Simulation summary

According to ωB97M-V//ωB97X-D3(BJ), the gas-phase dissociation NbOF⁻ → NbF + O⁻ (remark: not checked against measurements; unsure, as CCSD(T) disagrees; a ground state's spin is unsure) has a dissociation energy at 0 K of 7.28 eV. At the r2SCAN+rVV10//rev-vdW-DF2 level, *Al(C2H5)Cl2 → *Al(C2H5)Cl + *Cl on the Al/Ir-terminated IrAl(110) facet (remark: this method puts whole depositions too far uphill) shows a reaction energy (each species adsorbed separately) of 0.06 eV. At the LAK ΔSCF on r2SCAN geometries level, an O atom (neighbours Ga at 1.87 Å (which has 4 O), Ga at 1.91 Å (4 O), Zn at 2.00 Å (4 O), Zn at 2.38 Å (5 O)) in amorphous gallium zinc oxide with an atomic Ga:Zn ratio of 1:2 (defect-free, quenched sample 2) (remark: not checked against measurements; a learned potential made the glass) shows a core-level O 1s binding-energy shift (relative to its element's mean in the defect-free film) of 0.34 eV. According to DFT (r2SCAN), an O atom (neighbours Ga at 1.96 Å (which has 3 O), Ga at 2.00 Å (5 O), Zn at 2.04 Å (4 O), In at 2.30 Å (5 O); 2.87 Å from the defect) at an O vacancy (charge +1; the missing O was bonded to 1 In, 2 Ga and 1 Zn; nearest metals Ga at 2.0 Å, In at 2.4 Å, Ga at 2.5 Å, Ga at 2.8 Å and Zn at 2.9 Å) in InGaZnO4 in the amorphous state (remark: not checked against measurements; a learned potential made the glass; it may ionize in a larger cell; this form is never the stable one in HSE06) has an isotropic ¹⁷O hyperfine coupling of -96.0 MHz, a principal ¹⁷O hyperfine value (smallest in size) of -86.0 MHz, a principal ¹⁷O hyperfine value (middle in size) of -87.0 MHz and a principal ¹⁷O hyperfine value (largest in size) of -114 MHz. According to r2SCAN+rVV10, a surface Al atom (bonded to Al, and to 2 O, Cl and Mo of the adsorbate; 2.0 Å above the adsorbate-free surface's top heavy atom) beside the adsorbed product of the step MoO2Cl* → MoO2* + Cl* (earlier: MoO2Cl2 dissociates at its bond to Cl) on bare Al(111) surface (coverage 0.91 per nm²) (remark: the product may have lower forms) has a bond length Al-Al of 2.87 Å, a shortest bond length Al-O (to the adsorbate) of 1.73 Å, a longest bond length Al-O (to the adsorbate) of 1.74 Å, a bond length Al-Cl (to the adsorbate) of 2.09 Å and a bond length Al-Mo (to the adsorbate) of 2.66 Å. At the rev-vdW-DF2 level, NCCHO(ads) → CHCN(ads) + O(ads) on the Cu(111) surface (remark: not checked against measurements) shows a reaction energy (each species adsorbed separately) of 0.03 eV. According to hybrid DFT (HSE06), a Si dangling bond (backed by three Si, a model of the Pb1 centre) with added OH near the interface of Si(001)/SiO2 system (0.7 Å into the Si from interface 2) (remark: one site in one model; shallow levels aren't counted; a lower structure may be missing) has a stable charge across the gap of Si of 0.00 e. According to HSE06 (partly with r2SCAN force constants) + T-matrix, Be on In's site in zinc-blende InP (space group F-43m) (charge -1) (remark: not checked against measurements; the defect's scattering is probably a little low; a weak resonance can come from the cell's size) has a resonant phonon-scattering frequency of 3.3 THz. According to RPBE//rev-vdW-DF2, the reaction Mo(C6H6)* → Mo* + C6H6* on Mo(110) precovered with 4.5 CN per nm² (1.12 nm² cell) (remark: the layer rearranges into a higher form than its reference, and a lower one may exist; the clean surface was searched harder than the layer; only an estimate, as no saddle converged; it binds differently on the clean surface) has an energy of the transition state less that on the clean surface, both relative to the gas of 1.77 eV. According to B2GP-PLYP-D3(BJ)//ωB97X-D3(BJ), the gas-phase dissociative electron attachment e⁻ + ZnCl2(NHMe2) → ZnCl(NHMe2)⁻ (as loosely held pieces) + Cl (remark: not checked against measurements) has a thermochemical threshold energy at 0 K of 2.96 eV. According to optB88-vdW//rev-vdW-DF2, CF3C(O)O(ads) → CF2C(O)O(ads) + F(ads) on the Ru(0001) surface (remark: the same calculation in rev-vdW-DF2 missed its lab check) has an activation barrier from the adsorbed reactant of 0.97 eV. At the RPBE//rev-vdW-DF2 level, the ring-opening step cyclo[C(CHC)CHCHCHCH]* -> CHCHC(CHC)CHCH* on the Co(0001) surface shows an activation barrier from the adsorbed reactant of 1.00 eV.